{"compound": "gaseous NO2⁻", "system": "singlet, anion of: nitrogen dioxide", "method": "ωB97X-D3(BJ)", "zero-point energy [eV]": 0.222}
{"compound": "amorphous Ta2O5 surface with an OH density of 4.7 nm⁻²", "system": "reaction O-H* + hexyne → O-(hexyne·H)* (hexyne = 3-hexyne), 1.27 nm² cell", "method": "HSE06-D3(BJ)//r2SCAN+rVV10", "remark": "not checked against measurements; one patch of a glass that a learned potential made; the slab has a lower form", "annealed-surface reaction energy, separated reactants to adsorbed products [eV]": -1.90}
{"compound": "elementary step CH2* + * → CH* + H* on Mo(110)", "method": "optB88-vdW//rev-vdW-DF2", "remark": "the same calculation in rev-vdW-DF2 missed its lab check", "energy barrier for the surface reaction from the adsorbed initial state [eV]": 0.20}
{"compound": "reaction Co(iPr-amd)* + H* → Co* + HiPr-amd* on Co(0001)", "system": "HiPr-amd: N,N'-diisopropylacetamidine, iPr-amd: N,N'-diisopropylacetamidinate", "method": "harmonic transition-state theory on rev-vdW-DF2", "remark": "this method missed its lab check on barriers; the saddle is only one stage's, and another may be higher; DFT didn't follow the whole path", "log10 of the forward rate coefficient in s⁻¹ per surface site at 200 °C, for unit coverages of the reactants": -2.7, "log10 of the forward rate coefficient in s⁻¹ per surface site at 300 °C, for unit coverages of the reactants": 0.1, "log10 of the forward rate coefficient in s⁻¹ per surface site at 400 °C, for unit coverages of the reactants": 2.1, "log10 of the reverse rate coefficient in s⁻¹ per surface site at 300 °C, for unit coverages of the reacting species": 5.8}
{"compound": "NH3 adlayer on the Si-terminated TiSi(210) surface (b < c < a)", "system": "0.97 nm² cell", "method": "harmonic free energies on optB88-vdW//rev-vdW-DF2", "remark": "not checked against measurements; rough, and ignores reactions", "θeq at 200 °C and 10 Pa NH3 [per nm²]": 1.0, "θeq at 300 °C and 10 Pa NH3 [per nm²]": 0.0, "θeq at 400 °C and 10 Pa NH3 [per nm²]": 0.0}
{"compound": "baddeleyite (zirconia)", "system": "N(O), charge 0, spin 1/2, on the O site with 3 Zr at a mean 2.09 Å, about C1 symmetry, nucleus: Zr with 6 O at 2.05 to 2.27 Å and 1 N at 2.12 Å, 2.12 Å from the atom with the most spin", "method": "PBEsol on HSE06 geometries", "remark": "this charge is never the stable one", "e²qQ/h (⁹¹Zr) [MHz]": 26.0, "N↑ − N↓ in the atom's Voronoi cell [electrons]": -0.003}
{"compound": "dissociation of adsorbed Al(CH2CHCH2) into Al* and CH2CHCH2* on Al/Ni-terminated NiAl(110)", "method": "harmonic transition-state theory on RPBE//rev-vdW-DF2", "remark": "the saddle has no imaginary mode on a rigid slab", "log10 of the forward rate constant in s⁻¹ at 200 °C": -5.7, "log10 of the forward rate constant in s⁻¹ at 300 °C": -2.7, "log10 of the forward rate constant in s⁻¹ at 400 °C": -0.6, "log10 of the reverse rate coefficient in s⁻¹ per surface site at 300 °C, for unit coverages of the reacting species": 8.4}
{"compound": "rhodium silicide (RhSi)", "space_group": "Pnma", "system": "Cu(Si)", "method": "LAK + defect scattering theory", "remark": "not checked against measurements; only the initial slope, as a whole at.% may add far less", "direction-averaged residual resistivity per atomic percent in the dilute limit [μΩ cm per at.%]": 184}
{"compound": "Cu", "space_group": "Fm-3m", "system": "adsorbed atomic Cl on the (111) surface, unreconstructed, with the B step (close-packed, with a triangular microfacet), on the vicinal (332) surface with terraces 11.7 Å wide, one Cl per 7.6 Å of step, with Cl in the terrace's middle, bonded to 1 Cu of the terrace", "method": "GGA-PBEsol", "z − z(unrelaxed terrace) [Å]": 2.14, "closest Cl-Cu contact [Å]": 2.16}
{"compound": "second intermediate in the aqueous cleavage of the Si-O bond of Si(NH2)2(OH)-OSiH3 (a cluster model of silicon oxynitride) by water (helped by H3PO4)", "system": "3 further explicit waters, etchant at 1 mol/L, associative path; at this point: adduct", "method": "ωB97M-V/SMD//B3LYP-D4", "Si–O(leaving group) Wiberg bond index": 0.70, "IAO charge on the central Si atom [e]": 1.86, "IAO atomic charge on the departing O atom [e]": -1.02}
{"compound": "gaseous GeH2Me", "system": "name: dihydrido(methyl)germanium", "method": "ωB97M-V without VV10//ωB97X-D3(BJ)", "remark": "not checked against measurements", "orientationally averaged static electronic polarizability [Å³]": 7.45}
{"compound": "clean TiN(100)", "system": "reaction Mo(PhEt)2 → C16H19Mo* + H* (by C-H scission, on the surface's metal atoms; Mo(PhEt)2 = bis(ethylbenzene)molybdenum), 1.16 nm² cell", "method": "r2SCAN+rVV10", "remark": "this method missed its lab check on barriers; crowded by its periodic images", "reaction barrier from the adsorbed state [eV]": 1.19}
{"compound": "bare W(110)", "system": "reaction HfCp(NMe2)3 → Hf(C5H5)(NMe2)2* + NMe2* (HfCp(NMe2)3 = (cyclopentadienyl)tris(dimethylamido)hafnium) at a full inhibitor layer of bis(dimethylamino)dimethylsilane (bound by SiMe2(NMe2)2 → SiC4H12N* + C2H6N*; 1.3 per nm²), 1.48 nm² cell", "method": "r2SCAN+rVV10", "remark": "not checked against measurements; an unconfirmed saddle; the inhibitors move aside, over an unknown barrier", "ΔE‡ relative to the separated reactants [eV]": 2.12, "reaction barrier from the adsorbed state [eV]": 2.87, "inhibitor-induced shift in transition-state energy (inhibited minus uninhibited surface, each at its best site) [eV]": 5.09}
{"compound": "free pair of neutral potassium and rhenium atoms", "system": "lowest electronic state found, relative to the separate atoms", "method": "scalar-relativistic LDA", "remark": "not checked against measurements", "interatomic potential energy U(r) at r = 0.7 Å [eV]": 610.8, "interatomic potential energy U(r) at r = 0.8 Å [eV]": 365.2, "interatomic potential energy U(r) at r = 0.9 Å [eV]": 223.0}
{"compound": "Ge–Ge bond scission in Ge(GeH3)(SiH3)(OH)-GeH3 (SiGe cluster model) by aqueous F⁻", "system": "3 further explicit waters, etchant at 1 mol/L, direct path with no adduct", "method": "LC-ωPBE-D3(BJ)/SMD//B3LYP-D4", "remark": "this method missed its lab check; the change with temperature is unreliable; ωB97M-V's barriers for Ge and SiGe are far above those from measured etch rates", "log10 of the per-bond transition state theory rate in s⁻¹ at 80 °C in 1 M etchant": -10.4}
{"compound": "a-InGaZnO (In:Ga:Zn = 3:1:1)", "system": "O atom (bonded to 1 In, 1 Ga and 1 Zn; to 1 In, 1 Ga and 2 Zn without the defect; 3.98 Å from the defect) at interstitial H (charge -1; as a hydroxyl; nearest metals Zn at 2.3 Å, Zn at 2.4 Å, Ga at 2.5 Å, Ga at 2.6 Å and In at 2.6 Å)", "method": "HSE06 on r2SCAN geometries", "remark": "such values missed their lab check; a learned potential made the glass; it may ionize in a larger cell; metals trap two of the electrons, and in HSE06 such forms are almost never as stable as charge +1", "¹⁷O QCC (C_Q) [MHz]": 3.84}